harmonic transition-state theory on RPBE//rev-vdW-DF2 run on the reaction Ir(acac)3* → Ir(acac)2* + acac* on Ir(111) precovered with 3.7 NH per nm², 1.61 nm² cell, acac: acetylacetonate (remark: the layer has a lower arrangement that the search missed; the search may have missed a lower arrangement of the layer; may be too fast, as any rise to the separated fragments isn't counted; the reactant is unbound in this method, so this means little) finished: log10 k_fwd (s⁻¹) at 200 °C = -5.7, log10 k_fwd (s⁻¹) at 300 °C = -2.3, log10 k_fwd (s⁻¹) at 400 °C = 0.1